First-principles data

Within RPBE on r2SCAN geometries, Y on Hf's site in HfB2 (space group P6/mmm) (remark: not checked against measurements; may not be converged with the cell's size) is found to have a heat of solution of yttrium (references: bulk Y and bulk Hf) of 1.18 eV.
Within HSE06 on r2SCAN geometries, an added Ir atom in a-Na$_2$Si$_2$O$_5$ (charge state -1, E$_F$ at midgap, averaged over the lowest-energy site of each cell) (remark: not checked against measurements; a learned potential made the glass) is found to have an E$_{sol}$ vs. isolated Ir atom of -1.48 eV.
A substitutional Sc impurity at the Ru site in AlRu (space group Pm-3m) (chemical potentials bounded by the elemental phases or spontaneous vacancy formation, competing compounds not considered) was studied in PBEsol on r2SCAN geometries (remark: not checked against measurements), where its Sc impurity formation energy in the Ru-rich limit, referenced to bulk Sc equals 0.37 eV and its Sc impurity formation energy in the Al-rich limit, referenced to bulk Sc equals -0.89 eV.
an added Mg atom in a-Zr$_{41}$Si$_{11}$N$_{48}$ (relaxed from the largest voids, site-averaged) was studied in PBEsol on r2SCAN geometries (remark: not checked against measurements; a learned potential made the glass; the glass settled further at some sites), where its heat of solution relative to bulk Mg equals -0.04 eV.
An I interstitial in AlIr (space group Pm-3m) (lowest-energy site, I coordinated by 2 Al and 4 Ir, host Al atoms pushed off their lattice sites, referenced to I2 gas) was studied in r2SCAN (remark: not checked against measurements; the real crystal is probably full of vacancies, unlike this ideal one; the small cell strains the interstitial, raising its energy), where its heat of solution without zero-point correction equals 14.37 eV and its heat of solution with zero-point correction equals 14.41 eV.
an interstitial Co in PSG, P/Si = 0.125 (charge state +1, E$_F$ at midgap, averaged over the lowest-energy site of each cell) was studied in PBEsol on r2SCAN geometries (remark: not checked against measurements; the glass is a bond-switching model), where its heat of solution relative to bulk Co equals 2.99 eV and its E$_{sol}$ vs. isolated Co atom equals -2.83 eV.
A substitutional Pd impurity at the Si site in IrSi (space group Pnma) (chemical potentials bounded by the elemental phases or spontaneous vacancy formation, competing compounds not considered) was studied in RPBE on r2SCAN geometries (remark: not checked against measurements), where its Pd impurity formation energy in the Ir-rich limit, referenced to bulk Pd equals 1.52 eV and its Pd impurity formation energy in the Si-rich limit, referenced to bulk Pd equals 2.84 eV.
Within r2SCAN, Co on Si's site in RuSi (space group Pm-3m) (remark: not checked against measurements; a structure wasn't relaxed in its final electronic state; may not be converged with the cell's size) is found to have a heat of solution of cobalt (references: bulk Co and bulk Si) of 0.85 eV.
an added Zn atom in a-La$_2$Si$_2$O$_7$ (net charge 0, mean of per-cell minimum-energy sites) was studied in HSE06 on r2SCAN geometries (remark: not checked against measurements; a learned potential made the glass), where its E$_{sol}$ vs. isolated Zn atom equals 0.65 eV.
A substitutional Al impurity at the Ni site in Ni$_3$Si (space group Pm-3m) (chemical potentials bounded by the elemental phases or spontaneous vacancy formation, competing compounds not considered) was studied in RPBE on r2SCAN geometries (remark: not checked against measurements), where its Al impurity formation energy in the Ni-rich limit, referenced to bulk Al equals -0.45 eV and its Al impurity formation energy in the Si-rich limit, referenced to bulk Al equals -1.01 eV.
an added Rh atom in a-Zr$_2$Al$_2$O$_7$ (charge state +1, E$_F$ at midgap, averaged over the lowest-energy site of each cell) was studied in r2SCAN+rVV10 on r2SCAN geometries (remark: not checked against measurements; a learned potential made the glass), where its heat of solution relative to bulk Rh equals 1.94 eV and its E$_{sol}$ vs. isolated Rh atom equals -3.85 eV.
A substitutional Ca impurity at the Au site in Al$_2$Au (space group Fm-3m) was studied in optB86b-vdW on r2SCAN geometries (remark: not checked against measurements), where its heat of solution of calcium (references: bulk Ca and bulk Au) equals 3.30 eV.
Within r2SCAN, a Pt interstitial in MoP (space group P-6m2) (remark: not checked against measurements) is found to have a dissolution energy of Pt, referenced to bulk Pt of 5.52 eV.
an added Mo atom in a-MgSiO$_3$ (net charge 0, mean of per-cell minimum-energy sites) was studied in HSE06 on r2SCAN geometries (remark: not checked against measurements; a learned potential made the glass), where its E$_{sol}$ vs. isolated Mo atom equals -1.24 eV.
Within PBEsol on rescaled r2SCAN geometries, interstitial B in HfC (space group Fm-3m) (most stable site, B next to 3 C and 1 Hf, B taken from B2H6 with release of H2) (remark: not checked against measurements) is found to have a heat of solution without zero-point correction of 2.82 eV and a ZPE-corrected solution energy (ZPE from r2SCAN) of 2.51 eV.
Within RPBE on r2SCAN geometries, a substitutional Ca impurity at the Nb site in Al$_3$Nb (space group I4/mmm) (chemical potentials bounded by the elemental phases or spontaneous vacancy formation, competing compounds not considered) (remark: not checked against measurements) is found to have a Ca impurity formation energy in the Nb-rich limit, referenced to bulk Ca of 2.50 eV and a Ca impurity formation energy in the Al-rich limit, referenced to bulk Ca of 0.83 eV.
Within RPBE on r2SCAN geometries, a substitutional Na impurity in Au (space group Fm-3m) (remark: not checked against measurements) is found to have a dissolution energy of Na, referenced to bulk Na of -0.72 eV.
Within PBEsol on rescaled r2SCAN geometries, an O interstitial in CMo$_2$ (space group Pbcn) (energetically most favorable site, O supplied by H$_2$O precursor, H$_2$ given off) (remark: not checked against measurements; the lowest interstitial has a host atom off its site, which may take a high barrier to reach; in the undisturbed crystal it would dissolve less, bind to vacancies more strongly and perhaps move faster) is found to have a heat of solution without zero-point correction of 2.26 eV and a ZPE-corrected solution energy (ZPE from r2SCAN) of 2.07 eV.
Within r2SCAN, Ar at a vacancy trap on the Zr sublattice of Si$_2$Zr (space group Cmcm) (10-fold Si-coordinated Ar, E$_f$(V_Zr) included, relative to Ar(g) and removed Zr in its elemental phase) (remark: not checked against measurements) is found to have a heat of solution without zero-point correction of 8.47 eV and a heat of solution with zero-point correction of 8.52 eV.
Within r2SCAN, a substitutional Ca impurity at the Pd site in Pd$_2$Si (space group P-62m) (lowest-energy inequivalent site) (remark: not checked against measurements) is found to have a heat of solution of calcium (references: bulk Ca and bulk Pd) of 0.03 eV.
A substitutional Hf impurity at the vanadium site in NV$_2$ (space group P-31m) was studied in RPBE on r2SCAN geometries (remark: not checked against measurements), where its heat of solution of hafnium (references: bulk Hf and bulk V) equals 0.38 eV.
Within RPBE on r2SCAN geometries, an added La atom in a-TaB$_2$ (relaxed from the largest voids, site-averaged) (remark: not checked against measurements; a learned potential made the glass) is found to have a heat of solution relative to bulk La of 2.62 eV.
an extra Ti atom in OSG (SiCOH) with a methyl group on every Si (charge state +2, E$_F$ at midgap, averaged over the lowest-energy site of each cell) was studied in HSE06 on r2SCAN geometries (remark: not checked against measurements; the glass is a bond-switching model), where its E$_{sol}$ vs. isolated Ti atom equals -2.56 eV.
A substitutional vanadium impurity at the Cu site in Al$_2$Cu (space group I4/mcm) (chemical potentials bounded by the elemental phases or spontaneous vacancy formation, competing compounds not considered) was studied in r2SCAN (remark: not checked against measurements), where its V impurity formation energy in the Cu-rich limit, referenced to bulk V equals 1.12 eV and its V impurity formation energy in the Al-rich limit, referenced to bulk V equals 0.64 eV.